DFT results

According to DFT-HSE06, kotoite-type Mg3(BO3)2 has a calculated E_gap of 7.27 eV.